First-principles data

| Formula | Case | Method | Remark | Mean Si–As distance over 4 neighbors of the defect Si atom in a 64-site cell with one k-point [Å] |
|---|---|---|---|---|
| cubic gallium(III) arsenide | Si-vacancy pair (Si_Ga–V_Ga), defect charge 0, Cs point symmetry | PBEsol at r2SCAN's lattice | the ground state's spin is unsure | 2.408 |